First-principles data

With PBEsol ΔSCF on r2SCAN+rVV10 geometries, we obtain for a surface Pd atom (bonded to 9 Pd, and to S of the adsorbate; 0.1 Å above the adsorbate-free surface's top heavy atom; one of 2 alike) beside intact adsorbed EtSH on adsorbate-free Pd (111) facet (at a coverage of 0.95/nm²) (remark: its lab check passed, but had no case like this) a core-level Pd 3d5/2 binding energy (from the Fermi level, calibrated to one measured line) of 335.31 eV and a core-level Pd 3d5/2 binding-energy shift (relative to the substrate's own line) of 0.23 eV.